Simulation summary

- gaseous Mo(NH2NH)Cl3: ωB97M-V//ωB97X-D3(BJ) ground-state spin multiplicity 3
- a rearranged form of bare C54-TiSi2(001), after adsorbing 0.6 H per nm², 1.57 nm² cell: r2SCAN+rVV10 (remark: from a provisional projection) mean ICOHP of the intact back bonds to Si, Ti before the modification (surface Si bonded to 1 H of the added atoms) -2.54 eV, mean ICOHP of the intact back bonds to Si, Ti after the modification (surface Si bonded to 1 H of the added atoms) -2.47 eV
- bare α-Al2O3(0001), Si atom (bonded to 4 F, and to O of the surface) of intact adsorbed SiF4, coverage 0.73 per nm²: r2SCAN+rVV10 (remark: partly dissociated, with a bond stretched by over 18%; a bond of the surface opens) shortest bond length Si-F 1.57 Å, longest bond length Si-F 1.89 Å, bond length Si-O (to the surface) 1.66 Å, height above the adsorbate-free surface's top heavy atom 1.9 Å
- V_O near the HfSiO4/Si(001) interface, within the amorphous HfSiO4 layer, 0.4 Å from its boundary with the upper (001) face of Si (interface 1), 1 Hf and 1 Si in the site's first coordination shell: HISS (remark: one site in one model; a metastable level in HSE06; a lower structure may be missing; the same calculation in HSE06 missed its lab check) transition level above valence band of Si (+2/+1) 0.10 eV
- interstitial H in a non-crystalline In-Ga-Zn mixed oxide (In:Ga:Zn = 2:1:1 by moles of metal), sample-averaged value: DD-PBE0 + transition-state theory with r2SCAN prefactors (remark: a learned potential made the glass; the activation energy is too high, to judge by measurements) activation energy of the defect's diffusivity (charge +1, 100 to 400 °C) 1.29 eV
- pseudomorphic Fe overlayer on Zn(0001): RPBE (remark: the same calculation in r2SCAN+rVV10 missed its lab check on wetting) energy per atom to add monolayer 1 from the unstrained bulk metal (negative if it wets) 0.94 eV, energy per atom to add monolayer 2 from the unstrained bulk metal -0.02 eV, energy per atom to add monolayer 3 from the unstrained bulk metal 0.12 eV, change in surface energy from the first monolayer, against the bulk metal 2.43 J/m², binding energy per atom of the first monolayer against free atoms (positive if bound) 3.33 eV, energy per atom to bury the first monolayer under the substrate's top layer -0.63 eV
- MgCl2 surface with (10-14) orientation, reaction Mg* + 2 Cl* + C2H6(g) → Mg vacancy + MgCl(C2H5)(g) + HCl(g) at a top Mg atom (originally bonded to 5 Cl), surface area of 1.56 nm² per cell: rev-vdW-DF2//r2SCAN+rVV10 (remark: r2SCAN+rVV10 missed its lab check on which materials etch) overall reaction energy per atom removed 5.30 eV
- reaction Al(CH3CH(CH2)CH3)3Cl* + NiCl* → Al(CH3CH(CH2)CH3)2Cl* + Ni(CH3CH(CH2)CH3)Cl* on Al/Ni-terminated NiAl(110): RPBE//rev-vdW-DF2 (remark: only an estimate, as no saddle converged) activation barrier from the separately adsorbed reactants 0.02 eV
- amorphous phase of In-Ga-Zn-O with 3:1:2 cation stoichiometry, In atom (bonded to 6 O; 2.74 Å from the defect) at an O vacancy holding two H (charge +2; as one H on metal and a hydroxyl; the missing O was bonded to 2 In, 1 Ga and 1 Zn; nearest metals In at 2.0 Å, In at 2.2 Å, Ga at 2.2 Å, Zn at 2.9 Å and Ga at 3.4 Å): LAK on r2SCAN geometries (remark: such values missed their lab check, which had only other elements; a learned potential made the glass) quadrupole coupling C_Q of ¹¹⁵In 225 MHz
- CH2CH on Mo(111): rev-vdW-DF2 shortest bond from adsorbate C to surface Mo 2.13 Å, shortest bond from adsorbate H to surface Mo 2.15 Å, longest C-H bond length within the adsorbate 1.14 Å, C-C bond length within the adsorbate 1.44 Å
- PH3 on α-cristobalite SiO2(101) with 2.4 trimethylsiloxy and 2.4 OH groups per nm², intact molecule, surface coverage 0.61 nm^-2: r2SCAN+rVV10 (remark: one of several forms of this termination) net Bader charge on the adsorbate 0.04 e, vacuum level shift on adsorption -0.08 eV
- second transition state in the aqueous cleavage of the Si-Si bond of SiH(GeH3)(SiH3)-SiH3 (a cluster model of SiGe) by OH⁻, 3 further explicit waters, etchant at 1 mol/L, associative path; at this point: Si-Si breaks: ωB97M-V/SMD//B3LYP-D4 Si-Si Wiberg bond order (bond to the leaving group) 0.33, intrinsic atomic orbital charge on the central Si 0.59 e, intrinsic atomic orbital charge on the leaving Si -0.15 e
- SrPt2Cd4 [P42/mnm], r2SCAN structure: LAK mean Fermi velocity 9.02 ×10⁵ m/s
- clean tungsten (110) surface, MoO2Cl2 adsorbed on a full inhibitor layer of 3-hexyne (bound by hexyne → C6H9* + ½ H2; 3.4 per nm²), A = 1.48 nm² per cell: r2SCAN+rVV10 shortest distance from the molecule's Cl to an inhibitor's H 2.88 Å, height of the precursor's Mo above the undisturbed layer's top heavy atom 2.3 Å, net Bader charge of the adsorbed molecule -0.34 e
- amorphous InGaZnO4 (cooled at 270 K/ps), In atom (bonded to 6 O; 2.52 Å from the defect) at interstitial H (charge -1; as a hydroxyl; nearest metals Zn at 2.2 Å, Zn at 2.3 Å, In at 2.5 Å, In at 2.6 Å and In at 2.7 Å): HSE06 on r2SCAN geometries (remark: such values missed their lab check, which had only other elements; a learned potential made the glass; metals trap two of the electrons, and in HSE06 such forms are almost never as stable as charge +1; includes a lasting rearrangement of the glass; the sign means little, as η is near 1) quadrupole coupling C_Q of ¹¹⁵In -106 MHz
- Al0.67Sc0.33N:Si with compensating cation vacancies, layered hexagonal with the layers fixed flat, cation-site fractions 6.25% Si and 2.08% vacant, σ = 0, single SQS configuration, Al28Sc16Si3N48: r2SCAN+rVV10 effective coordination number of Al 4.4, mean bond length of Al 1.968 Å, effective coordination number of Sc 4.8, mean bond length of Sc 2.103 Å, effective coordination number of Si 3.7, mean bond length of Si 1.799 Å